Calculated properties

## MoSi<sub>4</sub>Ti<sub>2</sub>W (Pmm2)
DFT (PBEsol) results
density of states within about 0.2 eV of the Fermi level: 0.431 states/eV per atom
shear modulus (Hill average): 92.90 GPa
Young's modulus (Hill average): 237.6 GPa
Poisson's ratio (Hill average): 0.279
longitudinal speed of sound in a polycrystal: 6.598 km/s
transverse speed of sound in a polycrystal: 3.654 km/s

## AlGaSc (P6<sub>3</sub>/mmc)
DFT-LDA results
density of states within about 0.2 eV of the Fermi level: 0.698 states/eV per atom